{"compound": "amorphous SiO2 with 4.1×10¹⁴ OH/cm²", "system": "reaction [C6H5O]* + MoCl5 → Cl* + [C6H5O]MoCl4 at a full inhibitor layer of phenol (bound by phenol + OH* → C6H5O* + H2O; 4.1 per nm²), 1.45 nm² periodic slab model", "method": "optB88-vdW//r²SCAN+rVV10", "remark": "not checked against measurements; one patch of a glass that a learned potential made; the slab has a lower form", "energy of the transition state with respect to the separated reactants [eV]": 1.88, "ETS − EIS, with the adsorbed state as initial state (IS) [eV]": 2.76, "ΔEr for forming the adsorbed products from the non-interacting reactants [eV]": 0.05, "reaction energy from the separated reactants to the separated products [eV]": 0.81}
{"compound": "model ruthenium native oxide, disordered RuO2 on Ru(0001), OH density 3.8 per nm²", "system": "reaction HfCl4 → HfCl3* + Cl* at a full inhibitor layer of 3-hexyne (bound by hexyne → C6H10*; 0.6 per nm²), 1.57 nm² periodic slab model", "method": "r²SCAN+rVV10", "remark": "not checked against measurements; one patch of a glass that a learned potential made", "energy of the transition state with respect to the separated reactants [eV]": -2.25, "ETS − EIS, with the adsorbed state as initial state (IS) [eV]": 0.55, "ΔETS, inhibited minus uninhibited surface, each at its best site [eV]": -0.05, "ΔEr for forming the adsorbed products from the non-interacting reactants [eV]": -2.26}
{"compound": "W(110) (clean surface)", "system": "reaction Hf(NMe2)4 → C8H23HfN4* + H* (by C-H scission; Hf(NMe2)4 = tetrakis(dimethylamido)hafnium) at a full inhibitor layer of (tert-butyl)(dimethylamino)dimethylsilane (bound by SiMe2(tBu)(NMe2) → SiC8H20N* + ½ H2; 2.0 per nm²), 1.48 nm² periodic slab model", "method": "optB88-vdW//r²SCAN+rVV10", "remark": "not checked against measurements; the inhibitors move aside, over an unknown barrier", "energy of the transition state with respect to the separated reactants [eV]": 1.70, "ETS − EIS, with the adsorbed state as initial state (IS) [eV]": 2.65, "ΔETS, inhibited minus uninhibited surface, each at its best site [eV]": 4.62}
{"compound": "Cu(111) (clean surface)", "system": "reaction Ru(tmm)(CO)3 → Ru(tmm)(CO)2* + CO* (Ru(tmm)(CO)3 = tricarbonyl(trimethylenemethane)ruthenium) at a full inhibitor layer of p-toluidine (bound by toluidine → C7H8N* + ½ H2; 4.0 per nm²), 1.48 nm² periodic slab model", "method": "r²SCAN+rVV10", "remark": "not checked against measurements; a surface atom is drawn up, over an unknown barrier; an unconfirmed saddle; the inhibitors move aside, over an unknown barrier", "energy of the transition state with respect to the separated reactants [eV]": 1.68, "ETS − EIS, with the adsorbed state as initial state (IS) [eV]": 2.11, "ΔETS, inhibited minus uninhibited surface, each at its best site [eV]": 2.30}
{"compound": "amorphous HfO2 with 6.7×10¹⁴ OH/cm²", "system": "reaction [C3H7O]* + Hf(NMe2)4 → NMe2* + [C3H7O]Hf(NMe2)3 (Hf(NMe2)4 = tetrakis(dimethylamido)hafnium) at a full inhibitor layer of isopropanol (bound by iPrOH + OH* → C3H7O* + H2O; 5.0 per nm²), 1.19 nm² periodic slab model", "method": "rev-vdW-DF2//r²SCAN+rVV10", "remark": "not checked against measurements; from a constrained structure, not a true saddle; one patch of a glass that a learned potential made; the top may be a constrained point on the way into the layer", "energy of the transition state with respect to the separated reactants [eV]": 1.92}
{"compound": "Ru(0001) (clean surface)", "system": "reaction Ru(tmm)(CO)3 → Ru(tmm)(CO)2* + CO* (Ru(tmm)(CO)3 = tricarbonyl(trimethylenemethane)ruthenium) at a full inhibitor layer of CF3C2H4SH (bound by CF3C2H4SH → C3H4SF3* + ½ H2; 5.7 per nm²), 1.57 nm² periodic slab model", "method": "r²SCAN+rVV10", "remark": "not checked against measurements; from a constrained structure, not a true saddle; the inhibitors move aside, over an unknown barrier", "energy of the transition state with respect to the separated reactants [eV]": 5.39, "ETS − EIS, with the adsorbed state as initial state (IS) [eV]": 5.70, "ΔETS, inhibited minus uninhibited surface, each at its best site [eV]": 9.33}
{"compound": "bare cubic TaN(100), distorted", "system": "reaction MoO2Cl2 → MoO2Cl* + Cl* at a full inhibitor layer of aniline (bound by aniline → C6H6N* + ½ H2; 3.9 per nm²), less one molecule per cell,, 1.54 nm² cell", "method": "r²SCAN+rVV10", "remark": "not checked against measurements; from a constrained structure, not a true saddle; its electronic state is in doubt; the ideal slab's distortion is peculiar to this cell", "energy of the transition state with respect to the separated reactants [eV]": -5.21, "ETS − EIS, with the adsorbed state as initial state (IS) [eV]": 0.84, "ΔETS, inhibited minus uninhibited surface, each at its best site [eV]": 0.72}
{"compound": "OH-terminated wurtzite ZnO(0001) with a bridging hydroxyl density of 5.6 nm⁻²", "system": "reaction Ru(dmbd)(CO)3 → RuC9H10O3* (in which the surface's O-H bond parts; Ru(dmbd)(CO)3 = tricarbonyl(2,3-dimethylbutadiene)ruthenium), 1.08 nm² periodic slab model", "method": "optB88-vdW//r²SCAN+rVV10", "remark": "r2SCAN+rVV10 missed its lab check on barriers; the polar slab has an unscreened field", "energy of the transition state with respect to the separated reactants [eV]": -0.29}
{"compound": "TiN(111) + 1 ML O (next-layer N sites) + 1/3 ML H (on O)", "system": "reaction O-H* + HfCl4 → O-HfCl3* + HCl at a full inhibitor layer of 3-hexyne (bound by hexyne + H* → C6H11*; 3.1 per nm²), less one molecule per cell,, 1.62 nm² periodic slab model", "method": "rev-vdW-DF2//r²SCAN+rVV10", "remark": "not checked against measurements; the top may be a constrained point on the way into the layer", "energy of the transition state with respect to the separated reactants [eV]": 0.25, "ETS − EIS, with the adsorbed state as initial state (IS) [eV]": 0.70, "ΔETS, inhibited minus uninhibited surface, each at its best site [eV]": 1.13}
{"compound": "amorphous MoO3 with an OH density of 4.1 nm⁻², as a model of native Mo oxide", "system": "reaction MoCl5 → MoCl4* + Cl* at a full inhibitor layer of 3-hexyne (bound by hexyne + H* → C6H11*; 2.7 per nm²), less one molecule per cell,, 1.46 nm² periodic slab model", "method": "HSE06-D3(BJ)//r²SCAN+rVV10", "remark": "not checked against measurements; its electronic state is in doubt; one patch of a glass that a learned potential made; the top may be a constrained point on the way into the layer", "energy of the transition state with respect to the separated reactants [eV]": -0.64, "ΔETS, inhibited minus uninhibited surface, each at its best site [eV]": -0.21}
{"compound": "amorphous Al2O3 with no terminating surface groups", "system": "reaction [C6H5N]H* + Ru(EtCp)2 → [C6H5N]Ru(EtCp)* + EtCpH (Ru(EtCp)2 = bis(ethylcyclopentadienyl)ruthenium) at a full inhibitor layer of aniline (bound by aniline → C6H6N* + H*; 2.7 per nm²), 1.11 nm² periodic slab model", "method": "optB88-vdW//r²SCAN+rVV10", "remark": "not checked against measurements; an unconfirmed saddle; one patch of a glass that a learned potential made", "energy of the transition state with respect to the separated reactants [eV]": 2.14, "ETS − EIS, with the adsorbed state as initial state (IS) [eV]": 3.79}
{"compound": "Co native oxide surface model: wurtzite CoO(0001), 5.7 OH/nm², all bridging", "system": "reaction Ru(tmm)(CO)3 → C7H5O3Ru* + H* (by C-H scission, and then H2O leaves to the gas; Ru(tmm)(CO)3 = tricarbonyl(trimethylenemethane)ruthenium) at a full inhibitor layer of (dimethylamino)trimethylsilane (bound by SiMe3(NMe2) + H* → SiC3H9* + C2H7N; 2.8 per nm²), less one molecule per cell,, 1.40 nm² periodic slab model", "method": "rev-vdW-DF2//r²SCAN+rVV10", "remark": "not checked against measurements; this method nearly closes the oxide's gap", "energy of the transition state with respect to the separated reactants [eV]": 0.55, "ETS − EIS, with the adsorbed state as initial state (IS) [eV]": 1.18, "ΔETS, inhibited minus uninhibited surface, each at its best site [eV]": 0.21, "ΔEr for forming the adsorbed products from the non-interacting reactants [eV]": 0.05, "reaction energy from the separated reactants to the separated products [eV]": 0.68}
{"compound": "amorphous InGaZnO4 with 6.9×10¹⁴ OH/cm²", "system": "reaction O-H* + Hf(NEtMe)4 → O-Hf(NEtMe)3* + HNEtMe (Hf(NEtMe)4 = tetrakis(ethylmethylamido)hafnium), 2.33 nm² periodic slab model", "method": "rev-vdW-DF2//r²SCAN+rVV10", "remark": "r2SCAN+rVV10 missed its lab check on barriers; one patch of a glass that a learned potential made; other bonds change too; the slab has a lower form", "energy of the transition state with respect to the separated reactants [eV]": -2.18}
{"compound": "amorphous Si3N4 with 4.3 NH2 and 4.3 NH per nm²", "system": "reaction Ru(tmm)(CO)3 → Ru(tmm)(CO)2* + CO (Ru(tmm)(CO)3 = tricarbonyl(trimethylenemethane)ruthenium) at a full inhibitor layer of 1,2-ethanedithiol (bound by ethanedithiol + NH2* → C2H5S2* + NH3; 3.4 per nm²), less one molecule per cell,, 1.16 nm² cell", "method": "r²SCAN+rVV10", "remark": "not checked against measurements; an unconfirmed saddle; its edge-sharing tetrahedra may be unusually reactive; one patch of a glass that a learned potential made; the reference layer relaxed to a lower form; the slab has a lower form", "energy of the transition state with respect to the separated reactants [eV]": 1.37, "ΔETS, inhibited minus uninhibited surface, each at its best site [eV]": 0.45}
{"compound": "O-precovered Mo(110) (θ = 0.5 ML, threefold hollows, 2×1 structure)", "system": "reaction Ru(tmm)(CO)3 → RuC6H6O2* + CO* (Ru(tmm)(CO)3 = tricarbonyl(trimethylenemethane)ruthenium) at a full inhibitor layer of aniline (bound by aniline → C6H6N* + ½ H2; 3.9 per nm²), 1.82 nm² periodic slab model", "method": "rev-vdW-DF2//r²SCAN+rVV10", "remark": "not checked against measurements; a higher saddle may lie on the way; from a constrained structure, not a true saddle; the inhibitors move aside, over an unknown barrier", "energy of the transition state with respect to the separated reactants [eV]": 2.83, "ETS − EIS, with the adsorbed state as initial state (IS) [eV]": 3.20, "ΔETS, inhibited minus uninhibited surface, each at its best site [eV]": 3.05}